Calculated properties

formula	symmetry	case	functional	remark	formation energy [eV/atom]	experiment
LaPbPI2	P-6m2	-	DFT-LDA	doubtful: it includes the strain energy of another functional's geometry	-0.6	-
ordered ScIn0.5Al0.5O3	R3	-	PW91	doubtful: it includes the strain energy of another functional's geometry	-3.1	-
CuTa2P3F3	Cm	-	DFT-LDA	doubtful: it includes the strain energy of another functional's geometry	-1.2	-
TiHf2S4Se2	-	atomically thin sheet	SevenNet-0 (machine-learned potential)	-	-1.4	-
Na3H6NbO7	R3	-	DFT (PBE)	-	-1.6	-
Li2SnTeO6	R3	-	MACE-MPA-0+D3(BJ) (machine-learned potential)	-	-1.8	-
Ba2SbI	P3m1	-	SCAN	-	-1.6	-
CsRbLi4Br6	C2/m	-	DFT (PBEsol)	-	-1.9	-
Zr2TiS6	P-3m1	-	DFT (PBE)	-	-1.2	-
CsTlBr3	Fm-3m	-	SevenNet-l3i5 (machine-learned potential)	-	-1.2	-
Li6AsO5Cl	F-43m	-	SevenNet-l3i5 (machine-learned potential)	-	-1.9	-
ordered Hg0.5Zn0.5S	Cm	-	r2SCAN meta-GGA	-	-0.6	-
TaSi2	P6/mmm	-	MACE-MPA-0 (machine-learned potential)	-	0.0	TaSi2 (hexagonal, P6222): formation enthalpy = -28.5 kcal/mol, or -0.412 eV/atom (298 K)
VTi3Si8	Pmm2	-	MACE-MPA-0 (machine-learned potential)	-	-0.5	-
ordered In0.75Ga0.25Te0.5Se0.5	P3m1	-	PET-OMAD-S+D3(BJ) (machine-learned potential)	-	-0.3	-
BiVS2Se2	P3m1	-	PBE+D3(BJ)	-	-0.3	-
MoSeS	P-6m2	-	PET-MAD-S 1.6+D3(BJ) (machine-learned potential)	-	-0.9	-
In2B2N3P	P3m1	-	PET-OMat-S (machine-learned potential)	doubtful: it includes the strain energy of another functional's geometry	0.3	-
NbMoB4	Pmmm	-	r2SCAN meta-GGA	doubtful: it includes the strain energy of another functional's geometry	-0.5	-
ordered Rb0.5K0.5AlCl4	Cmmm	-	DFT (PBEsol)	-	-1.7	-
ordered GaTe0.25Se0.25S0.5	P3m1	-	PET-OMAD-S+D3(BJ) (machine-learned potential)	-	-0.5	-
BaPI	Cc	-	PET-OMat-S (machine-learned potential)	-	-0.8	-
ordered Si1.5Ge0.5C	I-4m2	-	PET-MAD-S 1.6 (machine-learned potential)	-	0.3	-
Rb4Au6S5	P31m	-	PW91	-	-0.7	-